DFT results

scandium hafnium zirconium nitride ScHf₂ZrN₄ (P4/mmm, #123), (110)-oriented surface
functional: DFT-r2SCAN
electron work function: 2.04 eV

mercury zinc beryllium selenide HgZn₃BeSe₅ (P1, #1)
functional: r2SCAN+rVV10
formation energy per atom: -0.72 eV per atom

MgZnSbI (P3̄m1, #164)
functional: DFT-r2SCAN
mean atomic volume: 28.6 Å^3/atom

strontium technetium oxide SrTcO₃ (Imma, #74)
functional: DFT-r2SCAN
net spin moment: 0.00 μ_B/atom

TaOBr3 (P21/m)
functional: DFT-r2SCAN
net spin moment: 0.00 μ_B/atom

Bi2O3 (P-421c)
functional: DFT-r2SCAN
net spin moment: 0.00 μ_B/atom

palladium telluride Pd₂Te (Pnma, #62)
functional: Eliashberg theory (on r2SCAN's linear response, with PBEsol's spin-orbit correction)
product λ⟨ω²⟩ of EPC constant and mean square phonon frequency: 57 meV²
Allen-Dynes logarithmic average frequency ωln (r2SCAN, any SOC correction included): 7.3 meV

potassium mercury chloride KHgCl₃ (Pnma, #62)
functional: r2SCAN+rVV10
shear modulus μ: 10 GPa
Young's modulus E: 25 GPa

gallium(II) sulfide (R3̄m, #166)
functional: r2SCAN+rVV10
max. principal κL (300 K, BTE, r2SCAN): 33.02 W/mK

SrWSiN₄ (P1, #1)
functional: DFT-r2SCAN
formation energy per atom: -1.09 eV per atom

cesium sodium palladium phosphide CsNaPdP₂ (Cmcm, #63), (130)-oriented surface
functional: r2SCAN+rVV10
surface energy per unit area: 0.41 J m⁻²

aluminum tin fluoride AlSnF₅ (P2₁2₁2₁, #19)
functional: DFT-r2SCAN
bulk modulus: 26 GPa